We ran HSE06 hybrid DFT on BaPbSe$_2$ in P4/mmm, tetragonal (remark: doubtful: it includes the strain energy of another functional's geometry) and found that its ΔH$_{mix}$ relative to BaSe (Fm$\bar{3}$m) and PbSe (Fm$\bar{3}$m) is 47.86 meV/atom.